Simulation summary

CsTlFe2Cl8 (space group C2/m) | r²SCAN+U+rVV10 | field gradient Vzz (Cs): -7.74 ×10²¹ V/m² | field gradient's asymmetry (Cs): 0.76 | quadrupole coupling size (Cs): 0.642 MHz | highest NQR line (Cs): 0.129 MHz | field gradient Vzz (Tl): -9.93 ×10²¹ V/m² | field gradient's asymmetry (Tl): 0.43
AuNb2Se6 (space group C2/m) | r²SCAN+rVV10 | field gradient Vzz (Nb): 5.06 ×10²¹ V/m² | field gradient's asymmetry (Nb): 0.60 | quadrupole coupling size (Nb): 39.2 MHz | highest NQR line (Nb): 6.33 MHz
Mn4 Ta1 Zn1 (space group F4̄3m, #216) | DFT (r2SCAN) | field gradient Vzz (Ta): -5.27 ×10²¹ V/m² | field gradient's asymmetry (Ta): 0.00 | quadrupole coupling size (Ta): 404 MHz | highest NQR line (Ta): 86.5 MHz | field gradient Vzz (Mn): -3.67 ×10²¹ V/m² | field gradient's asymmetry (Mn): 0.66
Al1 Co1 Ru1 Si1 (space group Pmmm, #47) | DFT (r2SCAN) | field gradient Vzz (Co): -1.86 ×10²¹ V/m² | field gradient's asymmetry (Co): 0.28 | quadrupole coupling size (Co): 18.8 MHz | highest NQR line (Co): 4.01 MHz | field gradient Vzz (Ru): 1.53 ×10²¹ V/m² | field gradient's asymmetry (Ru): 0.00
Cd1 H1 Rb2 Sb1 (space group P2₁/m, #11) | r²SCAN+rVV10 | field gradient Vzz (H): 0.50 ×10²¹ V/m² | field gradient's asymmetry (H): 0.05 | quadrupole coupling size (H): 0.034 MHz | highest NQR line (H): 0.026 MHz
Tutton salt Tl₂Zn(SO₄)₂·6H₂O | DFT (r2SCAN) | field gradient Vzz (Tl): -3.65 ×10²¹ V/m² | field gradient's asymmetry (Tl): 0.56 | field gradient Vzz (Zn): -3.06 ×10²¹ V/m² | field gradient's asymmetry (Zn): 0.60 | quadrupole coupling size (Zn): 9.03 MHz | highest NQR line (Zn): 2.55 MHz
Ba7AgAu4 (space group Cm) | DFT (r2SCAN) | field gradient Vzz (Ag): -3.35 ×10²¹ V/m² | field gradient's asymmetry (Ag): 0.13
Au1 P1 Sr5 (space group P2₁/m, #11) | DFT (r2SCAN) | field gradient Vzz (P): -1.44 ×10²¹ V/m² | field gradient's asymmetry (P): 0.63
Ge2 Rh2 Y3 (space group Pbcm, #57) | DFT (r2SCAN) | field gradient Vzz (Rh): 14.2 ×10²¹ V/m² | field gradient's asymmetry (Rh): 0.31
Sr3BiI3 (space group Pm-3m) | r²SCAN+rVV10 | field gradient Vzz (Sr): -7.21 ×10²¹ V/m² | field gradient's asymmetry (Sr): 0.00 | quadrupole coupling size (Sr): 53.2 MHz | highest NQR line (Sr): 8.86 MHz | field gradient Vzz (Bi): 0.00 ×10²¹ V/m² | field gradient Vzz (I): -14.4 ×10²¹ V/m²
Au1 Ba1 In2 Pd1 (space group P4/nmm, #129) | DFT (r2SCAN) | field gradient Vzz (Ba): 0.56 ×10²¹ V/m² | field gradient's asymmetry (Ba): 0.00 | quadrupole coupling size (Ba): 3.19 MHz | highest NQR line (Ba): 1.59 MHz | field gradient Vzz (Pd): 7.87 ×10²¹ V/m² | field gradient's asymmetry (Pd): 0.00
Ba3 Ca1 Ni1 (space group Pm3̄m, #221) | DFT (r2SCAN) | field gradient Vzz (Ba): -3.86 ×10²¹ V/m² | field gradient's asymmetry (Ba): 0.00 | quadrupole coupling size (Ba): 22.0 MHz | highest NQR line (Ba): 11.0 MHz | field gradient Vzz (Ca): 0.00 ×10²¹ V/m² | field gradient Vzz (Ni): 0.00 ×10²¹ V/m²
B4 Cs1 H16 Y1 (space group I4₁/a, #88) | DFT (r2SCAN) | field gradient Vzz (Cs): -2.77 ×10²¹ V/m² | field gradient's asymmetry (Cs): 0.00 | quadrupole coupling size (Cs): 0.230 MHz | highest NQR line (Cs): 0.049 MHz | field gradient Vzz (Y): 2.12 ×10²¹ V/m² | field gradient's asymmetry (Y): 0.00
NiPt2Cu (space group R-3m) | DFT (r2SCAN) | field gradient Vzz (Ni): -1.78 ×10²¹ V/m² | field gradient's asymmetry (Ni): 0.00 | quadrupole coupling size (Ni): 6.97 MHz | highest NQR line (Ni): 3.49 MHz | field gradient Vzz (Cu): -2.02 ×10²¹ V/m² | field gradient's asymmetry (Cu): 0.00
Bi4 Ni1 S7 (space group C2/m, #12) | DFT (r2SCAN) | field gradient Vzz (Ni): -8.51 ×10²¹ V/m² | field gradient's asymmetry (Ni): 0.02 | quadrupole coupling size (Ni): 33.3 MHz | highest NQR line (Ni): 16.7 MHz
Ag1 Ca1 Sc1 Se3 (space group Cmcm, #63) | DFT (r2SCAN) | field gradient Vzz (Ag): 4.03 ×10²¹ V/m² | field gradient's asymmetry (Ag): 0.23 | field gradient Vzz (Ca): 1.27 ×10²¹ V/m² | field gradient's asymmetry (Ca): 0.74 | quadrupole coupling size (Ca): 1.25 MHz | highest NQR line (Ca): 0.252 MHz